First-principles data

| formula | symmetry | method | 589 nm reflectivity [%] |
|---|---|---|---|
| V6CrRu | P4/mmm | DFT-PBEsol | 63.44 |